Computed values

Crystal & Space group & Theory & Result \\
\hline
NaAgAs₂O₆ & C2/c & HSE06 & calculated smallest direct band-gap energy Eg,dir 3.04 eV; calculated Eg (with SOC) 2.95 eV \\
Na₂CoU₂(C₂O₄)₆·4H₂O & P1̄ & HSE06 & calculated smallest direct band-gap energy Eg,dir 3.25 eV \\
LiLa2NpS6 & P21/c & HSE06 & calculated smallest direct band-gap energy Eg,dir 1.84 eV \\
NaPbB₅O₉ & P2₁/c & HSE06 & calculated smallest direct band-gap energy Eg,dir 5.95 eV; calculated Eg (with SOC) 5.52 eV; calculated direct band gap with SOC 5.55 eV \\
Na2Ni2MnO6 & C2/m & HSE06 & calculated smallest direct band-gap energy Eg,dir 2.48 eV \\
C₈H₂₄N₂O₄S & P4₂/nmc & HSE06 & calculated smallest direct band-gap energy Eg,dir 5.86 eV; calculated Eg (with SOC) 5.86 eV \\
C₁₆H₁₄CuN₈ & P2₁/c & HSE06 & calculated smallest direct band-gap energy Eg,dir 3.36 eV \\
Cr₂MoO₈ & Cm & HSE06 & calculated smallest direct band-gap energy Eg,dir 2.76 eV \\